Within DFT-PBEsol, HfTa₂C₃ [I4/mmm] is found to have a lattice constant a of 3.177 Å, a lattice constant c of 13.46 Å, a density of 14.09 g/cm³, a mean distance to the nearest neighbour of 2.228 Å, a shortest distance from Hf to its first shell of neighbours of 2.247 Å and a longest distance from Hf to its first shell of neighbours of 2.272 Å.